First-principles data

Task: estimate the ωB97X-D3(BJ) result for gaseous RuCl(CO)3.
Answer: dipole moment 3.33 D

Q: What does ωB97X-D3(BJ) give for gaseous ZrFCl⁻ (doublet, anion of: chlorofluorozirconium) (remark: a ground state's spin is unsure)?
A: The charge on the Zr atom from Hirshfeld population analysis (HPA) is -0.24 e, the charge on the F atom from Hirshfeld population analysis (HPA) is -0.36 e, the charge on the Cl atom from Hirshfeld population analysis (HPA) is -0.40 e, the Hirshfeld spin population ρ_spin(Zr) is 0.99, the Hirshfeld spin population ρ_spin(F) is 0.00 and the Hirshfeld spin population ρ_spin(Cl) is 0.01.

Q: What does DFT-r2SCAN give for an amorphous Al₂O₃ layer between Mo(110) electrodes (interface 1) (remark: one small model of the interface; the same calculation in HSE06 failed its lab check)?
A: The E_CBM(oxide) − EF is 1.53 eV.

Task: estimate the optB88-vdW//rev-vdW-DF2 result for the reaction (Cp)* → CHCHCHCHCH* on Al/Rh-terminated RhAl(110) (remark: not checked against measurements).
Answer: reaction energy E_rxn, non-interacting separate adsorbates 0.94 eV